With DFT-HSE06, we obtain for RbS4TlY2 in P-6m2 a computed band gap Eg of 2.85 eV.

With RPA@r²SCAN, we obtain for Be4OTe3 in P-43m a heat of formation of -0.76 eV/atom.

With SCAN, we obtain for TaHfMoRh in P4mm (on the lattice of TaNbMoRh) (remark: doubtful) an average vF of 3.482 10⁵ m/s.

With DFT-r2SCAN, we obtain for Ca2Os2SiGeC in Cm a mean separation ⟨d⟩ between germanium and its 4 closest neighbors of 2.545 Å and a mean separation ⟨d⟩ between silicon and its 4 closest neighbors of 2.474 Å.

Calculations on HfN6Na2Zr3 in Cm with DFT-HSE06 (remark: doubtful: it includes the strain energy of another functional's geometry) yield an enthalpy of mixing ΔH_mix from the P-3m1 end members NaHf2N3 and NaZr2N3 of 0.226 meV atom⁻¹.

With DFT-PBEsol, we obtain for IrNiW2 in P4/mmm a density of states within about 0.2 eV of the Fermi energy of 0.585 states/eV per atom, an average vF of 4.571 10⁵ m/s, a Hill shear modulus of 153.3 GPa, a Young's modulus (Voigt–Reuss–Hill average) of 397.0 GPa, an elastic stiffness c11 of 431.1 GPa and an elastic stiffness c12 of 295.2 GPa.

With DFT-r2SCAN, we obtain for AuNi5Sn6 in R-3 (at 12 GPa) a density of states within about 0.4 eV of the Fermi energy of 0.408 states/eV per atom.

Calculations on NbO10TaV2 in Amm2 with DFT-PBEsol yield a computed band gap Eg of 1.43 eV.

Calculations on TiSe2 in P63mc (-1.6% biaxial strain in the (0001) plane) with HSE06+D3(BJ) yield a softest optical mode frequency at q = 0 (negative if unstable) of 30.62 cm-1.

Calculations on CHfN3Ti3 in I4mm with DFT-r2SCAN yield a density of states within about 0.2 eV of the Fermi energy of 0.340 states/eV per atom.

With DFT-HSE06, we obtain for AsGaIn3P3 in Pm (at 4 GPa) a softest optical mode frequency at q = 0 (negative if unstable) of 55.56 cm-1.

Calculations on Au2Sb in Fm-3m with RPA@r²SCAN yield a heat of formation of 0.18 eV/atom.

Calculations on CaCuNiP2 in I-4m2 with DFT-r2SCAN yield an e-ph resistivity at 300 K (I ∥ ab) of 14.94 uOhm cm, a 300 K lattice-scattering resistivity along c of 11.64 uOhm cm, an electron-phonon mass enhancement parameter λ of 0.215 and a mean free path of electrons at 300 K of 13.76 nm.

With DFT-PBEsol, we obtain for Fe2MnPb3 in Cmmm a bulk elastic modulus of 81 GPa.

Calculations on AlInO3 in Pm-3m with DFT-PBEsol yield a computed band gap Eg of 0.00 eV.

With DFT-r2SCAN, we obtain for Sc2YAlN4 in P4mm (remark: doubtful: two programs disagree under PBEsol; without LO-TO splitting) a highest optical phonon frequency at Γ of 778 cm-1.